Q: What does DFT (r2SCAN) give for an O atom (bonded to 2 In and 2 Zn; 3.28 Å from the defect) at an O vacancy holding one H (charge +1; as H on metal; the missing O was bonded to 2 In and 2 Zn; nearest metals Zn at 1.7 Å, In at 2.5 Å, In at 2.7 Å, Zn at 2.8 Å and Ga at 3.1 Å) in amorphous phase of In-Ga-Zn-O with 5:1:3 cation stoichiometry (remark: not checked against measurements; a learned potential made the glass; includes a lasting rearrangement of the glass; without the cell's charged background, about 0.2 eV higher per unit of positive charge; with the core hole its sign may differ)?
A: The initial-state O 1s binding-energy shift (relative to its element's mean in the defect-free film) is 0.01 eV and the initial-state O 1s binding-energy shift (relative to the same atom without the defect) is -0.10 eV.